Task: estimate the r²SCAN result for CdZn5Te6 (Cm).
Answer: mean distance from Zn to its 4 nearest neighbours 2.657 Å

Task: estimate the HSE06 result for Be6Hg2Mg3ZnTe12 (Cm).
Answer: mean distance from Zn to its 4 nearest neighbours 2.641 Å and mean distance from Mg to its 4 nearest neighbours 2.729 Å

Q: What does HSE06 give for Mg6ZnHgSe6Te2 (Cm)?
A: The mean distance from Zn to its 4 nearest neighbours is 2.563 Å and the mean distance from Hg to its 4 nearest neighbours is 2.721 Å.

Q: What does HSE06 give for Mg4ZnCd3S8 (P1)?
A: The mean distance from Zn to its 4 nearest neighbours is 2.380 Å.